Simulation summary

The (101) surface of WPt (P4/mmm) (11.4 Å film) was studied in PBEsol (remark: doubtful: it includes the strain energy of another functional's geometry), where its surface energy equals 2.60 J/m^2.
Within GFN1-xTB (tight binding), P substituting for Se (site 3 of 4) in NbW2MoSe8 (P-6m2) (1 in 24) is found to have a N(E) within ~0.4 eV of E$_F$ of 0.393 states/eV per atom.
Neutral antisite selenium on the lead sublattice in clausthalite (PbSe) (supercell of 32 atoms, under selenium-rich conditions) was studied in PET-OMat-S (machine-learned potential), where its formation enthalpy equals 1.43 eV.
Within r2SCAN, orthorhombic tungsten molybdenum silicide W$_2$MoSi$_6$ (Fmmm, #69) is found to have a N(E) within ~0.4 eV of E$_F$ of 0.098 states/eV per atom.
Within r2SCAN, tetragonal CsCdIBr$_2$ (P4/mmm, #123) is found to have a cell volume per atom of 37.0 Å3/atom.
a monoclinic cesium rubidium gallium sulfide CsRbGa$_2$S$_4$(100) slab (C2, #5) (14.1-Å-thick slab) was studied in PBE, where its surface energy equals 0.15 J/m^2.
An indium substitutional on tin in vacancy-ordered double perovskite Cs$_2$SnCl$_6$ (1 out of 4) was studied in PBE, where its lattice constant a equals 10.70 Å, its average distance from the dopant site to its 6 nearest neighbors equals 2.545 Å and its ΔV$_{atom}$/V$_{atom}$ equals -0.318 %.
Within PBE, a B2 CoFe(110) slab (6.0-Å-thick slab) is found to have a surface energy of 2.34 J/m^2.
Within PBEsol, a zinc-blende BP(110) slab (9.6-Å-thick slab) is found to have a calculated band-gap energy of 0.42 eV. Experiment gives bulk BP (F-43m) a band gap of 2.0 eV (298 K).
a monoclinic Ge$_2$STe(010) slab (Cm, #8) (6.0-Å-thick slab) was studied in PBEsol, where its electron affinity equals 4.23 eV.
Within vdW-DF2, orthorhombic TiSi$_3$O$_8$ (Immm, #71) (remark: doubtful: it includes the strain energy of another functional's geometry) is found to have a TiO$_2$–SiO$_2$ mixing energy (P42/mnm endmembers as reference) of 66.20 meV/atom.
trigonal Al$_6$SbP$_2$As$_3$ (P31m, #157) was studied in PBE (remark: doubtful: it includes the strain energy of another functional's geometry), where its formation energy per atom equals -0.48 eV/atom.
The (010) surface of AgInSn (Amm2) (6.9 Å film) was studied in PBEsol, where its average nearest-neighbour interatomic distance equals 2.877 Å, its geometric slab thickness excluding atomic radii equals 4.967 Å and its smallest interatomic separation equals 2.826 Å.
Within r2SCAN+D3(BJ), Sn substituting for Sb (next to 3 Se and 3 Te) in Sb2SeTe2 (R3m) (1 in 14) is found to have a lattice constant a of 4.190 Å, a c lattice constant of 30.03 Å, an average distance from the dopant site to its 6 nearest neighbors of 3.012 Å and a ΔV$_{atom}$/V$_{atom}$ of -0.498 %.
Within PBE, monoclinic Co$_3$Ni$_5$Ge$_5$Si$_3$ (Pm, #6) is found to have a N(E) within ~0.4 eV of E$_F$ of 0.379 states/eV per atom.
Within PBEsol, a monoclinic hafnium tantalum carbide HfTa$_4$C$_5$(100) slab (C2/m, #12) (13.7-Å-thick slab) is found to have a surface energy of 3.90 J/m^2.